Computed values

Crystal; Symmetry; System; Theory; Remark; Result
(0001)-oriented Cr3Fe surface; R-3m; 4.0 Å thick layer; MEAM (force field); -; surface formation energy 2.44 J m-2
Ga8RhSe7; P-3m1; dopants far apart; r²SCAN+D3(BJ); -; shortest Rh–Rh distance 4.495 Å
(110)-oriented InSn surface; I41/amd; 3.4 Å thick layer; DFT (r2SCAN); doubtful; DOS within ~0.2 eV of EF 0.624 states/eV per atom
Ag2HPS4; P1; -; B3LYP; -; "theoretical widest band gap in the vicinity of the Fermi level 3.308 eV; theoretical gap between the highest occupied and lowest unoccupied levels 3.308 eV"
BaTbAgTe3; Cmcm; neutral V_{Ag} defect, calculated in a cell of 36 atoms; DFT-PBEsol; not the ground state; theoretical gap between the highest occupied and lowest unoccupied levels 0.000 eV
V11Co; Immm; -; hybrid DFT (HSE06); doubtful: it includes the strain energy of another functional's geometry; ΔEf -0.02 eV per atom
Fe2CoSn; F-43m; Pb_{Sn} defect, on 1 of 8 sublattice sites; r²SCAN+rVV10; -; substitution energy E_sub 1.32 eV
(100)-oriented Ti2Ta2Zn surface; Fmmm; 3.5 Å thick layer; hybrid DFT (HSE06); doubtful; DOS within ~0.2 eV of EF 0.878 states/eV per atom